Computed values

## tin on the indium site near the interface of a-HfO2 on a-In2O3, 3.0 Å from interface 1 on the amorphous In2O3 side
HISS results
remark: one site in one model; shallow levels aren't counted; includes a wider rearrangement of the stack
energetically favored charge state with the Fermi level at the top of the valence band of amorphous In2O3: 3 e
stable charge state at the CBM of amorphous In2O3: 1 e